Q: What does DFT-PBEsol give for Mn2Fe3Al3 (Immm, orthorhombic)?
A: The bulk modulus is 219 GPa.

Q: What does B3PW91 give for Rb6TeSF2 (Fm-3m, cubic)?
A: The bulk modulus is 20 GPa.

Q: What does DFT-r2SCAN give for Sr2CuSi2O7 (P-421m)?
A: The bulk modulus is 97 GPa.

Task: estimate the DFT-r2SCAN result for Zr2Si (P-62m).
Answer: bulk modulus 130 GPa

Task: estimate the SevenNet-0 (machine-learned potential) result for Hf4VGa3 (I4/mcm, tetragonal).
Answer: bulk modulus 124 GPa

Task: estimate the PET-OMAD-S (machine-learned potential) result for YScTa2Ir4SbP3 (Pm, monoclinic).
Answer: bulk modulus 155 GPa

Task: estimate the PET-OMAD-S (machine-learned potential) result for Hf2TaMoSi2 (Pmn21, orthorhombic).
Answer: bulk modulus 170 GPa

Q: What does DFT-r2SCAN give for Zr6FeAs2 (P-62m)?
A: The bulk modulus is 130 GPa.

Q: What does EAM (force field) give for Ti2MoAu (Fm-3m, cubic)?
A: The bulk modulus is 147 GPa.

Q: What does DFT-r2SCAN give for Be2GeSiP4 (I-4)?
A: The bulk modulus is 96 GPa.

Task: estimate the MACE-MPA-0 (machine-learned potential) result for In2Ga4PSb5 (P3m1).
Answer: bulk modulus 48 GPa

Task: estimate the WC result for NaLa2TlSe2S2 (P2/m).
Answer: bulk modulus 42 GPa

Task: estimate the PET-OMAD-S (machine-learned potential) result for CuTaNbSb3 (I212121, orthorhombic).
Answer: bulk modulus 131 GPa

Q: What does PET-MAD-S 1.6+D3(BJ) (machine-learned potential) give for Cs2Tl3I5 (C2/m, monoclinic)?
A: The bulk modulus is 12 GPa.

Task: estimate the PET-OMat-S (machine-learned potential) result for Ni4Cu4Zn (I4/mmm, tetragonal).
Answer: bulk modulus 165 GPa

Q: What does PET-OMAD-S (machine-learned potential) give for Ru2SbAsS2 (P21, monoclinic)?
A: The bulk modulus is 143 GPa.

Q: What does MACE-MPA-0 (machine-learned potential) give for Sr4SiGeO8 (F222)?
A: The bulk modulus is 82 GPa.

Q: What does PET-OMat-S (machine-learned potential) give for WRu3Si2 (P4/mmm, tetragonal)?
A: The bulk modulus is 265 GPa.

Q: What does MACE-MPA-0 (machine-learned potential) give for Hf2Co3Si4 (P21/c)?
A: The bulk modulus is 186 GPa.

Task: estimate the DFT-PBEsol result for TaMnRuGa (F-43m, cubic).
Answer: bulk modulus 242 GPa

Task: estimate the PET-OMat-S (machine-learned potential) result for Y2SbTe (R-3m).
Answer: bulk modulus 61 GPa

Task: estimate the DFT-PBEsol result for Sr5N2SeS (Cm, monoclinic).
Answer: bulk modulus 50 GPa

Q: What does PET-OMat-S+D3(BJ) (machine-learned potential) give for Hf3Pt2Se10 (C2/m)?
A: The bulk modulus is 35 GPa.

Task: estimate the MACE-MPA-0 (machine-learned potential) result for CoNiAgAl3 (I4/mmm, tetragonal).
Answer: bulk modulus 135 GPa

Q: What does EAM (force field) give for FePt3Ni3 (R3m, rhombohedral)?
A: The bulk modulus is 184 GPa.

Task: estimate the PET-OMAD-S (machine-learned potential) result for In3Al3P2As4 (C222, orthorhombic).
Answer: bulk modulus 64 GPa

Q: What does PET-MAD-S 1.6 (machine-learned potential) give for TiNb2Ru3 (P4/mmm)?
A: The bulk modulus is 179 GPa.

Q: What does MACE-MPA-0 (machine-learned potential) give for Ba3Al2SnO9 (P-3m1)?
A: The bulk modulus is 130 GPa.

Task: estimate the PET-OMat-S+D3(BJ) (machine-learned potential) result for Sc2Sb2SeS5 (Pm, monoclinic).
Answer: bulk modulus 38 GPa

Task: estimate the DFT-HSE06 result for CsBiSTe (R3m).
Answer: bulk modulus 31 GPa

Task: estimate the PET-OMat-S (machine-learned potential) result for CdAlAsSe (R3m, rhombohedral).
Answer: bulk modulus 54 GPa

Q: What does MACE-MPA-0 (machine-learned potential) give for Ir2Rh3Co5 (P3m1)?
A: The bulk modulus is 260 GPa.